Calculated properties

At the r2SCAN+rVV10 level, w-GaN:Lu with Lu at 16.7% of cation sites ((0001) film at +2% biaxial strain, one quasi-random Ga40Lu8N48 cell) shows an effective coordination number of Ga of 4.0, a mean bond length of Ga of 1.973 Å, an effective coordination number of Lu of 4.0, a mean bond length of Lu of 2.177 Å, an effective coordination number of N of 3.8 and a mean bond length of N of 1.993 Å.
According to r2SCAN+rVV10, wurtzite GaN with 4.17% Sr and 4.17% Si on the cation sublattice (stress-free, one quasi-random Ga44Sr2Si2N48 cell) has an effective coordination number of Ga of 4.0, a mean bond length of Ga of 1.947 Å, an effective coordination number of Sr of 4.0, a mean bond length of Sr of 2.350 Å, an effective coordination number of Si of 4.0 and a mean bond length of Si of 1.777 Å.
According to r2SCAN+rVV10, zinc blende GaN doped with 41.7% Lu on the cation sites (stress-free, one quasi-random Ga28Lu20N48 cell) has an effective coordination number of Ga of 4.0, a mean bond length of Ga of 1.977 Å, an effective coordination number of Lu of 4.0, a mean bond length of Lu of 2.168 Å, an effective coordination number of N of 3.8 and a mean bond length of N of 2.034 Å.
According to r2SCAN+rVV10, gallium- and fluorine-doped tetragonal ZrO2 (space group P42/nmc) with Ga on 12.5% of the cation sites and F on 6.25% of the anion sites (stress-free, one quasi-random Zr28Ga4O60F4 cell) has an effective coordination number of Ga of 4.3, a mean bond length of Ga of 1.905 Å, an effective coordination number of Zr of 6.4, a mean bond length of Zr of 2.136 Å, an effective coordination number of O of 3.1 and a mean bond length of O of 2.100 Å.
According to r2SCAN+rVV10, NaCl-type GaN with magnesium substituting for 12.5% of the cations and charge-balancing vacancies at 4.17% of the nitrogen positions (stress-free, one quasi-random Ga42Mg6N46 cell) has an effective coordination number of Ga of 5.5, a mean bond length of Ga of 2.086 Å, an effective coordination number of Mg of 5.8, a mean bond length of Mg of 2.193 Å, an effective coordination number of N of 5.7 and a mean bond length of N of 2.095 Å.
At the r2SCAN+rVV10 level, Ga- and F-doped o-Hf0.5Zr0.5O2 (Pca2₁), Ga on 6.25% of cation sites and F on 3.12% of anion sites (stress-free, one quasi-random Hf15Zr15Ga2O62F2 cell) shows an effective coordination number of Ga of 4.7, a mean bond length of Ga of 1.971 Å, an effective coordination number of Hf of 6.6, a mean bond length of Hf of 2.128 Å, an effective coordination number of Zr of 6.7 and a mean bond length of Zr of 2.139 Å.
According to r2SCAN+rVV10, m-Hf0.5Zr0.5O2 (space group P21/c) with substitutional Al at 3.12% and Ga at 3.12% of cation sites plus charge-compensating vacancies at 1.56% of O sites (stress-free, one quasi-random Hf15Zr15AlGaO63 cell) has an effective coordination number of Ga of 4.8, a mean bond length of Ga of 1.965 Å, an effective coordination number of O of 3.4 and a mean bond length of O of 2.117 Å.
At the r2SCAN+rVV10 level, zb-GaN:Mg,Zr with Mg on 16.7% and Zr on 16.7% of cation sites (stress-free, one quasi-random Ga32Mg8Zr8N48 cell) shows an effective coordination number of Ga of 4.0, a mean bond length of Ga of 1.958 Å, an effective coordination number of Zr of 4.0, a mean bond length of Zr of 2.061 Å, an effective coordination number of Mg of 4.0 and a mean bond length of Mg of 2.065 Å.